{"formula": "amorphous Ge25Te66Se9", "xc": "r2SCAN", "remark": "a learned potential made the glass", "static dielectric constant": 28.014}
{"formula": "amorphous Ti73Hf27 oxide", "xc": "r2SCAN+rVV10", "remark": "a learned potential made the glass", "density [g/cm³]": 5.50}
{"formula": "amorphous B70P30 oxide", "xc": "r2SCAN+rVV10", "remark": "a learned potential made the glass; this method failed its lab check; its conductivities tend to be low", "Allen-Feldman thermal conductivity (100 K) [W/(m K)]": 0.340, "Allen-Feldman thermal conductivity (150 K) [W/(m K)]": 0.476, "Allen-Feldman thermal conductivity (200 K) [W/(m K)]": 0.584, "Allen-Feldman thermal conductivity (250 K) [W/(m K)]": 0.671, "Allen-Feldman thermal conductivity (400 K) [W/(m K)]": 0.853, "Allen-Feldman thermal conductivity (500 K) [W/(m K)]": 0.931}
{"formula": "amorphous Si73H27 at 2.068 g/cm³", "xc": "r2SCAN+rVV10", "remark": "a learned potential made the glass", "harmonic heat capacity (100 K) [J/(g K)]": 0.318, "harmonic heat capacity (150 K) [J/(g K)]": 0.493, "harmonic heat capacity (200 K) [J/(g K)]": 0.637, "harmonic heat capacity (250 K) [J/(g K)]": 0.744, "harmonic heat capacity (300 K) [J/(g K)]": 0.822, "harmonic heat capacity (400 K) [J/(g K)]": 0.922}